DFT results

crystal & space group & functional & result \\
\hline
C$_{18}$H$_{18}$N$_{2}$O$_{8}$ & P$\bar{1}$ & r2SCAN+rVV10 & hole mass (at 6° from the normal to the ac plane) 25 m_e \\
GdMoO4F & P21/c & r2SCAN meta-GGA & hole mass (at 21° from [101]) 2.7 m_e; hole mass (along b) 3.5 m_e; hole mass (at 5° from [10−1]) 29 m_e \\
Ag15Nb2V3S20 & P-42m & r2SCAN+rVV10 & hole mass (in the ab plane) 0.66 m_e; hole mass (along c) 8.5 m_e \\
Na2Li2ZrO4 & C2/m & r2SCAN meta-GGA & hole mass (along b) 1.3 m_e; hole mass (at 7° from the normal to the ab plane) 2.6 m_e \\
SrH$_{2}$Br$_{4}$ & I$\bar{4}$2d & r2SCAN+rVV10 & hole mass (in the ab plane) 7.5 m_e; hole mass (along c) 1.0 m_e \\
Cs3TaSe4 & Pnma & r2SCAN+rVV10 & hole mass (along a) 4.0 m_e; hole mass (along b) 4.9 m_e; hole mass (along c) 14 m_e \\
Cs$_{2}$KNpO$_{5}$ & Immm & r2SCAN meta-GGA & hole mass (along c) 2.3 m_e; hole mass (along a) 3.4 m_e; hole mass (along b) 4.1 m_e \\
TlGeAsO$_{6}$ & P312 & r2SCAN meta-GGA & hole mass (in the ab plane) 14 m_e; hole mass (along c) 2.5 m_e \\
X2-scandium oxyorthosilicate & - & r2SCAN meta-GGA & hole mass (at 2° from c) 1.9 m_e; hole mass (along b) 18 m_e; hole mass (at 2° from the normal to the bc plane) 32 m_e \\
MnIn$_{2}$O$_{5}$ & Pnma & r2SCAN+U & hole mass (along b) 0.32 m_e; hole mass (along c) 17 m_e \\
BaCaPtO$_{3}$ & C2/m & r2SCAN meta-GGA & hole mass (along b) 0.82 m_e; hole mass (along c) 5.8 m_e; hole mass (normal to the bc plane) 17 m_e \\
strontium astatide & P$\bar{3}$m1 & r2SCAN+rVV10 & hole mass (in the ab plane) 1.4 m_e; hole mass (along c) 0.37 m_e \\